Calculated properties

1. PH3 on Al/Ru-terminated RuAl(110): rev-vdW-DF2 (remark: some starts fell apart, so it may be short-lived) shortest P-Ru distance (adsorbate P, surface Ru) 2.30 angstrom, intra-adsorbate P–H bond length 1.43 angstrom